wurtzite GaN doped with 8.33% B on the cation sites (uniform switching path through layered-hexagonal, (0001) film, ε_biax = -1%, one quasirandom Ga44B4N48 cell) was studied in r2SCAN+rVV10, where its average volume per cation in the transition-state structure equals 22.08 Å^3, its c/a ratio in the transition-state geometry equals 1.722 and its calculated bandgap (at the transition state) equals 2.74 eV.
Within r2SCAN+rVV10, wurtzite AlN doped with 16.7% B on the cation sites (fully relaxed, one Al40B8N48 SQS, uniform switching through the layered hexagonal (P6_3/mmc) structure) is found to have an average volume per cation in the transition-state structure of 18.98 Å^3, a c/a ratio in the transition-state geometry of 1.439 and a calculated bandgap (at the transition state) of 3.62 eV.
Within r2SCAN+rVV10, polar orthorhombic (Pca21) Hf0.5Zr0.5O2 with Y on 6.25% of the cation sites, Sc on 6.25% of the cation sites and compensating vacancies on 3.12% of the O sites (stress-free, one quasi-random Hf14Zr14Y2Sc2O62 cell, uniform polarization reversal with the polar and spacer layers swapping roles) (remark: the polar phase is strongly distorted) is found to have an average volume per cation in the transition-state structure of 33.92 Å^3 and a calculated bandgap (at the transition state) of 4.11 eV.
Within r2SCAN+rVV10, Ga0.75Sc0.25N (zinc blende, compensating vacancies: 4.17% of cation sites, 4.17% of N sites) (zero external stress, random alloy modelled by one Ga34Sc12N46 SQS) is found to have a cell volume normalized per cation site of 24.27 Å^3.
Within r2SCAN+rVV10, polar orthorhombic (Pca21) ZrO2 with La on 6.25% of the cation sites, Al on 6.25% of the cation sites and compensating vacancies on 3.12% of the O sites (stress-free, one quasi-random Zr28La2Al2O62 cell, uniform polarization reversal with the polar and spacer layers swapping roles) (remark: the polar phase is strongly distorted; includes an atom's hop to another site) is found to have an average volume per cation in the transition-state structure of 34.29 Å^3 and a calculated bandgap (at the transition state) of 4.05 eV.
P42/nmc-phase ZrO2 with 6.25% Gd and 3.12% Ti cation substitution, compensated by vacancies on 1.56% of the O sites (zero external stress, random alloy modelled by one Zr29Gd2TiO63 SQS) was studied in r2SCAN+rVV10, where its cell volume normalized per cation site equals 33.73 Å^3.
wurtzite Al0.83Sc0.17N doped with 2.08% La on the cation sites (zero external stress, random alloy modelled by one Al39Sc8LaN48 SQS) was studied in r2SCAN+rVV10, where its cell volume normalized per cation site equals 22.26 Å^3, its ratio of the c to the a lattice parameter equals 1.578 and its average internal structural parameter u equals 0.3861.
Within r2SCAN+rVV10, GaN in the flat-layer P6_3/mmc-type hexagonal structure (planarity imposed), with Mg on 25% and Nb on 12.5% of cation sites (zero external stress, random alloy modelled by one Ga30Mg12Nb6N48 SQS) is found to have a cell volume normalized per cation site of 22.83 Å^3 and a ratio of the c to the a lattice parameter of 1.323.
Within r2SCAN+rVV10, polar orthorhombic (Pca21) HfO2 with Al on 12.5% of the cation sites and Nb on 12.5% of the cation sites (stress-free, one quasi-random Hf24Al4Nb4O64 cell, lowest unconstrained path found for polarization reversal in 32 formula units) (remark: the saddle is unconfirmed) is found to have an average volume per cation in the transition-state structure of 33.03 Å^3 and a calculated bandgap (at the transition state) of 3.75 eV.
Within r2SCAN+rVV10, polar orthorhombic (Pca21) ZrO2 with Al on 3.12% of the cation sites, Sc on 3.12% of the cation sites and compensating vacancies on 1.56% of the O sites (stress-free, one quasi-random Zr30AlScO63 cell) is found to have a cell volume normalized per cation site of 33.70 Å^3 and a mean anion polar displacement (fluorite reference) of 0.260 Å.
Hf0.5Zr0.5O2:Gd (Pca2₁, 6.25% cation-site substitution, 1.56% of O sites vacant for charge balance) (film orientation (001), +3% biaxial strain, Hf15Zr15Gd2O63 simulation cell, one quasi-random structure) was studied in r2SCAN+rVV10, where its cell volume normalized per cation site equals 35.42 Å^3, its mean anion polar displacement (fluorite reference) equals 0.232 Å and its mean of the two in-plane normal stresses (positive in tension) equals 10.7 GPa.
Within r2SCAN+rVV10, antipolar orthorhombic (Pbca) HfO2 with Gd on 6.25% of the cation sites, Sc on 6.25% of the cation sites and compensating vacancies on 3.12% of the O sites (stress-free, one quasi-random Hf28Gd2Sc2O62 cell) is found to have a cell volume normalized per cation site of 33.48 Å^3.